Formula & Symmetry & Case & Functional & Result \\
\hline
Cu-Zn compound Cu$_{7}$Zn$_{2}$ & P$\bar{6}$2m, #189 & - & LDA & electronic density of states near the Fermi level (within about 0.4 eV) 0.278 states/eV per atom \\
potassium calcium tin oxide (K$_{2}$CaSnO$_{4}$) & P2/m, #10 & point defect $\mathrm{V_{K}}^{0}$ (site 2 of 2), 32-site supercell, all Δμ = 0 relative to the elemental phases & r2SCAN & E$_{form}$ 3.78 eV \\
TaPt & P4/nmm & - & r2SCAN & V/N 16.7 A^3/atom \\
ordered Hg$_{0.25}$Cd$_{0.75}$S & Amm2, #38 & - & WC & bulk modulus B$_{0}$ 71 GPa \\